The Nd_Ca defect in SrCaNF [R3m] was studied in r2SCAN with HSE06 band edges, where its 0–0 transition energy for hole capture starting from charge state 0 equals 2.64 eV, its reorganisation energy λ for hole capture by a centre of charge 0 equals 0.82 eV, its mean phonon energy Eph for capture of a hole by the 0 charge state equals 39 meV, its Huang–Rhys factor (lower bound) for hole capture in the 0 charge state equals 21.2, its classical barrier for nonradiative hole capture in charge state 0 equals 1.01 eV and its peak emission energy Eem for hole capture at charge 0 (if radiative) equals 1.82 eV.